{"formula": "Sn4S3Se2Te3", "sg": "No. 156", "case": "neutral Vac_S (site 1 of 3), calculated in a cell of 36 atoms", "xc": "LDA", "density of states within about 0.4 eV of the Fermi level [states/eV per atom]": 0.287}
{"formula": "rutile nickel(II) fluoride", "sg": "No. 136", "xc": "RS-DDH", "calculated widest gap near the Fermi level [eV]": 6.441, "calculated gap between filled and empty levels [eV]": 6.441, "largest spin moment on one atom [μB]": 1.789, "observed": "band gap = 9.0 eV, ordered moment = 2 μB (rutile, for Ni)"}